Calculated properties

MgCp2 adsorbed on hydroxylated β-Ga2O3(010), with 5.8 terminal OH and 5.8 bridging OH per nm² (molecular adsorption, coverage 0.73 nm⁻²) was studied in ωB97M-V//r2SCAN+rVV10 (remark: not checked against measurements; partly dissociated, with a bond stretched by over 18%), where its adsorption energy (negative if bound) equals -1.71 eV. Within vdW-DF2, C2H4 on an otherwise clean Ni(111) surface (molecular adsorption, coverage 1.20 nm⁻²) (remark: the same calculation in r2SCAN+rVV10 missed its lab check) is found to have an adsorption energy (negative if bound) of -0.40 eV. Within r2SCAN+rVV10, PH3 adsorbed on bare amorphous HfO2 (coverage 0.84 per nm², intact) (remark: not checked against measurements; one small patch, and a learned potential made the glass) is found to have an adsorption energy (negative if bound) of -1.11 eV. TiF4 adsorbed on the H-precovered Si-terminated C54-TiSi2(111) surface (17.6 H/nm²) (slab cell with a surface area of 1.36 nm²) was studied in RPBE//rev-vdW-DF2 (remark: the same calculation in rev-vdW-DF2 missed its lab check on clean surfaces; the surface itself rearranges; the layer has a lower arrangement that the search missed; the search may have missed a lower arrangement of the layer; may include a further rebuilding of the surface), where its adsorption energy E_ads (negative = bound) equals 0.11 eV and its adsorption energy relative to that on the clean surface (positive = destabilized) equals 0.02 eV.